{"compound": "(11-20) RbCdIrCl6 surface", "space_group": "#149", "system": "t_film = 13.0 Å", "method": "TASK", "computed band gap [eV]": 1.71}
{"compound": "(100) Nb3AsP2 surface", "space_group": "#43", "system": "t_film = 5.9 Å", "method": "DFT (r2SCAN)", "computed band gap [eV]": 0.00}
{"compound": "WCr3Al2C2", "space_group": "P3m1", "system": "(11-20) surface, 7.2 Å film", "method": "hybrid DFT (HSE06)", "computed band gap [eV]": 0.00}
{"compound": "Sc3CuZn2CdSi2", "space_group": "Amm2", "method": "hybrid DFT (HSE06)", "computed band gap [eV]": 0.00}